Within r²SCAN, CrFeAs (chromium iron arsenide) (#189) is found to have a formation energy of -0.1 eV per atom.
Within r²SCAN+rVV10, YbScAs (I4/mmm) is found to have a formation energy of -1.2 eV per atom.
Within HSE06, Pb(BF₄)₂ (#12) is found to have a formation energy of -2.9 eV per atom.
Within r²SCAN, Na₃Al(BO₃)₂ (#164) is found to have a formation energy of -2.5 eV per atom.
Measurements on TlF (Pbcm) find a formation enthalpy of -1.68 eV/atom (298 K). TlF (thallium fluoride) (#129) was studied in r²SCAN+rVV10, where its formation energy equals -1.9 eV per atom.
When Na2Se (Fm-3m) is measured, the formation enthalpy is -82 kcal/mol (CaF2 type, 298 K). Within r²SCAN, antifluorite Na₂Se (#225) is found to have a formation energy of -1.3 eV per atom.
Within r²SCAN+U, Fe2CrO3F3 (R-3) is found to have a formation energy of -2.2 eV per atom.
Co₉H (cobalt hydride) (#71) was studied in r²SCAN, where its formation energy equals 0.0 eV per atom.
Within r²SCAN+U, LiTiO₂ (lithium titanium oxide) (#88) is found to have a formation energy of -2.8 eV per atom.
LaCmO₃ (#156) was studied in r²SCAN, where its formation energy equals -3.6 eV per atom.
Within r²SCAN, CeOF (P4/nmm) is found to have a formation energy of -4.0 eV per atom.
Within PBE, RhVO₄ (rhodium vanadium oxide) (#65) is found to have a formation energy of -1.6 eV per atom.